compound & space group & theory & calculated E_g^dir [eV] \\
\hline
hexagonal BaBiLi & P-6m2, #187 & GGA-PBE & 0.380 \\